Simulation summary

* the reaction (CH3)3CNH2* → CH3C(CH2)(CH3)NH2* + H* on Mo(110) precovered with 8.0 Cl per nm², 1.12 nm² cell: harmonic transition-state theory on rev-vdW-DF2 (remark: this method missed its lab check on clean surfaces' barriers; the barrier may be too high, as the path starts above the reactants' lowest state; may be too fast, as any rise to the separated fragments isn't counted) log10 of the probability of reaction per impinging gas molecule at 300 °C, provided the layer does not block it -14.0